{"formula": "amorphous HfO₂ bearing 6.7 OH per nm², with adsorbed CO", "case": "non-dissociative adsorption, θ = 0.84 nm⁻²", "xc": "HSE06-D3//r2SCAN+rVV10", "remark": "not checked against measurements; one small patch, and a learned potential made the glass", "ΔE_ads (negative means binding) [eV]": -0.44}
{"formula": "low-k organosilicate glass (SiCOH) with a 1:1 CH3:Si ratio (Si₂₂C₂₂O₃₃H₆₆ supercell)", "case": "one Ar atom, at the bottleneck in one periodic cell, closest contact 2.63 Å between Ar of the gas and H of the glass, opening centred 1.87 Å from the nearest atom of the undisturbed structure", "xc": "r2SCAN+rVV10", "remark": "not checked against measurements; the glass is a bond-switching model", "permeation barrier (highest point on the lowest-barrier path through the glass, relative to the free gas) [eV]": 0.14, "diffusion energy barrier ΔE_diff (top of the easiest pathway through the glass, with the lowest-energy site as zero) [eV]": 0.32, "zero-point energy (ZPE) correction to the energy barrier for permeation [eV]": 0.01}